Compound & Symmetry & Functional & Result \\
\hline
BiSb3Se6 & P21/m & r2SCAN+rVV10 & density ρ 6.13 g cm⁻³; formation energy with respect to competing phases 23 meV/atom; crystal binding energy relative to isolated atoms 3.02 eV/atom \\
LiTiGa6 & #123 & DFT (r2SCAN) & density ρ 6.18 g cm⁻³; formation energy with respect to competing phases 94 meV/atom; crystal binding energy relative to isolated atoms 3.14 eV/atom; Fermi-level density of states 0.42 per eV per atom \\
Ti8ON4 & #115 & DFT (r2SCAN) & density ρ 5.05 g cm⁻³; formation energy with respect to competing phases 53 meV/atom; crystal binding energy relative to isolated atoms 6.26 eV/atom; Fermi-level density of states 0.60 per eV per atom \\
CuV2Te4 & Pm & DFT (r2SCAN) & density ρ 6.40 g cm⁻³; formation energy with respect to competing phases 40 meV/atom; crystal binding energy relative to isolated atoms 3.62 eV/atom; Fermi-level density of states 0.44 per eV per atom \\